Computed values

At the PBEsol+DMFT level, ordered FeIrMnAl0.75Ga0.25 [P-43m] shows a largest screened d-shell local moment in the paramagnetic phase of 2.687 μ_B and a largest equal-time local magnetic moment of any d shell of 3.103 μ_B.
At the GGA-PBEsol level, a (101) slab of Ga4V2Hf [I4/mmm] (4.0 Å film) shows a D(E) averaged from about 0.2 eV below to about 0.2 eV above EF of 0.905 states/eV per atom.